First-principles data

Task: estimate the r²SCAN+rVV10 result for the (111) surface of Na2S·5H2O [Cmcm] (remark: may be polar).
Answer: γ_surf 0.47 J/m2

Q: What does r2SCAN give for a Nd3Ac5O12(01-11) slab [P3m1, trigonal]?
A: The γ_surf is 0.90 J/m2.

Task: estimate the r²SCAN+rVV10 result for the (110) surface of Li2MgCl4 [Cmmm].
Answer: γ_surf 0.31 J/m2

Q: What does r2SCAN give for a Li2MgMn3O8(100) slab [P4332, cubic] (same orientation, cut at a different position) (remark: may be polar)?
A: The γ_surf is 1.41 J/m2.